* one Br atom filling a single Si vacancy 3.4 Å beneath the Si/Ti-terminated (210) facet of TiSi, lattice constants b < c < a: RPBE on rescaled rev-vdW-DF2 geometries (remark: the same calculation in rev-vdW-DF2 missed its lab check on pure metals) substitution energy (Br taken from gaseous HBr minus ½ H2, Si returned to solid Si) 3.48 eV, segregation energy (from the like site 5.0 Å deep, negative if this site is favored) -0.14 eV
* single Br_Al defect 2.9 Å beneath the Al-terminated NiAl(100) surface: r2SCAN+rVV10 on rescaled rev-vdW-DF2 geometries (remark: the same calculation in rev-vdW-DF2 missed its lab check on pure metals; the clean slab may be magnetic; run without spin, though it may be magnetic) substitution energy (Br taken from gaseous HBr minus ½ H2, Al returned to solid Al) 4.75 eV
* Nb_Si defect 0.5 Å beneath the Si/Ti-terminated (131) surface of C54 TiSi$_{2}$, axis convention a < b < c: r2SCAN+rVV10 on rescaled rev-vdW-DF2 geometries (remark: the same calculation in rev-vdW-DF2 missed its lab check on pure metals) substitution energy (Nb taken from solid Nb, Si returned to solid Si) 0.27 eV, segregation energy (from the like site 4.6 Å deep, negative if this site is favored) -1.21 eV
* Ni(100) (FM state) with As on one Ni site 3.4 Å deep: RPBE on rescaled rev-vdW-DF2 geometries (remark: the same calculation in rev-vdW-DF2 missed its lab check on pure metals) substitution energy (As taken from gaseous AsH3 minus 3/2 H2, Ni returned to ferromagnetic solid Ni) -0.78 eV, segregation energy (from the like site 5.2 Å deep, negative if this site is favored) 0.02 eV
* Pd substituted at the Ru position in non-crystalline Ru$_{50}$Zr$_{50}$, average over sites: RPBE on r2SCAN geometries (remark: not checked against measurements; a learned potential made the glass) substitution energy (against bulk Pd and bulk Ru) -0.59 eV
* single Pd_Sc defect 2.6 Å beneath the Sc-terminated ScSi(010) surface, axis convention c < a < b: r2SCAN+rVV10 on rescaled rev-vdW-DF2 geometries (remark: the same calculation in rev-vdW-DF2 missed its lab check on pure metals) substitution energy (Pd taken from solid Pd, Sc returned to solid Sc) 1.70 eV, segregation energy (from the like site 4.8 Å deep, negative if this site is favored) -0.01 eV
* substitutional Mn impurity at a lattice site 1.8 Å beneath the (100) surface of Cu: rev-vdW-DF2 (remark: this method missed its lab check on pure metals) substitution energy (Mn taken from a free Mn atom, Cu returned to solid Cu) -3.49 eV, segregation energy (from the like site 5.4 Å deep, negative if this site is favored) -0.05 eV
* La substituted at the W position in non-crystalline W$_{50}$Si$_{20}$N$_{30}$, average over sites: DFT (r2SCAN) (remark: not checked against measurements; a learned potential made the glass; the glass settled further at some sites) substitution energy (against bulk La and bulk W) 0.61 eV
* In substituting for one Ti atom at a depth of 1.1 Å in Si/Ti-terminated Ti$_{5}$Si$_{3}$(0001): r2SCAN+rVV10 on rescaled rev-vdW-DF2 geometries (remark: the same calculation in rev-vdW-DF2 missed its lab check on pure metals; the slab may have a lower magnetic state) substitution energy (In taken from gaseous InH3 minus 3/2 H2, Ti returned to solid Ti) 0.13 eV, segregation energy (from the like site 3.8 Å deep, negative if this site is favored) -0.43 eV
* Nb in place of one Ru atom in the top plane of the Ru(10-10) surface: rev-vdW-DF2 (remark: this method missed its lab check on pure metals) substitution energy (Nb taken from solid Nb, Ru returned to solid Ru) -1.10 eV, segregation energy (from the like site 4.6 Å deep, negative if this site is favored) -0.50 eV
* Sn_Zr in ZrSi$_{2}$(021) (Si-terminated, site depth 4.3 Å), axis convention c < a < b: BEEF-vdW on rescaled rev-vdW-DF2 geometries (remark: the same calculation in rev-vdW-DF2 missed its lab check on pure metals) substitution energy (Sn taken from solid α-Sn, Zr returned to solid Zr) 5.27 eV
* substitutional Sn at the Mo site 4.6 Å below the Si-terminated (10$\bar{1}$1) surface of hexagonal MoSi$_{2}$: BEEF-vdW on rescaled rev-vdW-DF2 geometries (remark: the same calculation in rev-vdW-DF2 missed its lab check on pure metals) substitution energy (Sn taken from solid α-Sn, Mo returned to solid Mo) 5.40 eV
* N-terminated ε-TaN(10$\bar{1}$1) surface with one N atom 4.8 Å below it replaced by Pt: RPBE on rescaled rev-vdW-DF2 geometries (remark: the same calculation in rev-vdW-DF2 missed its lab check on pure metals) substitution energy (Pt taken from solid Pt, N returned to gaseous NH3 minus 3/2 H2) 6.02 eV
* Nb in place of one Ni atom 0.1 Å below the Ni/Si-terminated NiSi(010) surface, axes b < a < c: rev-vdW-DF2 (remark: this method missed its lab check on pure metals) substitution energy (Nb taken from solid Nb, Ni returned to ferromagnetic solid Ni) 0.91 eV, segregation energy (from the like site 5.0 Å deep, negative if this site is favored) -1.07 eV
* substitutional H impurity at a lattice site 4.6 Å beneath the (100) surface of Mo, H at the side of the vacancy, vacancy formation included: RPBE on rescaled rev-vdW-DF2 geometries (remark: the same calculation in rev-vdW-DF2 missed its lab check on pure metals) substitution energy (H taken from gaseous ½ H2, Mo returned to solid Mo) 2.92 eV
* Sc_Ru defect 0.2 Å beneath the CsCl-type RuSi(110) surface with mixed Ru/Si termination: r2SCAN+rVV10 on rescaled rev-vdW-DF2 geometries (remark: the same calculation in rev-vdW-DF2 missed its lab check on pure metals) substitution energy (Sc taken from solid Sc, Ru returned to solid Ru) -0.86 eV, segregation energy (from the like site 4.2 Å deep, negative if this site is favored) -2.53 eV
* V substituted at the Ta position in non-crystalline Cu$_{50}$Ta$_{50}$, average over sites: PBEsol on r2SCAN geometries (remark: not checked against measurements; a learned potential made the glass; only 2 sites gave a value) substitution energy (against bulk V and bulk Ta) 0.13 eV
* Y substituted at the Ni position in non-crystalline Ni$_{60}$Nb$_{40}$, average over sites: RPBE on r2SCAN geometries (remark: not checked against measurements; a learned potential made the glass; only 2 sites gave a value) substitution energy (against bulk Y and bulk Ni) 1.79 eV
* one In atom filling a single Al vacancy 4.2 Å beneath the Al/Ru-terminated (110) facet of RuAl: rev-vdW-DF2 (remark: this method missed its lab check on pure metals) substitution energy (In taken from gaseous InH3 minus 3/2 H2, Al returned to solid Al) -0.05 eV
* Re substituted at the W position in non-crystalline W$_{50}$Si$_{20}$N$_{30}$, average over sites: DFT (r2SCAN) (remark: not checked against measurements; a learned potential made the glass) substitution energy (against bulk Re and bulk W) 0.36 eV
* Mg substituted at the Ta position in non-crystalline Ta$_{40}$W$_{35}$Si$_{25}$, average over sites: PBEsol on r2SCAN geometries (remark: not checked against measurements; a learned potential made the glass; only 2 sites gave a value) substitution energy (against bulk Mg and bulk Ta) 1.17 eV
* single substitutional Zr impurity in the surface plane of Pt(111): rev-vdW-DF2 (remark: this method missed its lab check on pure metals) substitution energy (Zr taken from solid Zr, Pt returned to solid Pt) -3.89 eV, segregation energy (from the like site 4.6 Å deep, negative if this site is favored) 0.50 eV
* Re substituted at the W position in non-crystalline W$_{4}$N, average over sites: DFT (r2SCAN) (remark: not checked against measurements; a learned potential made the glass) substitution energy (against bulk Re and bulk W) -0.21 eV
* Pd_Ni in δ-Ni$_{2}$Si(100) (Ni-terminated, 4.4 Å below the surface), c > a > b cell setting: BEEF-vdW on rescaled rev-vdW-DF2 geometries (remark: the same calculation in rev-vdW-DF2 missed its lab check on pure metals; the clean slab may be magnetic) substitution energy (Pd taken from solid Pd, Ni returned to ferromagnetic solid Ni) 0.13 eV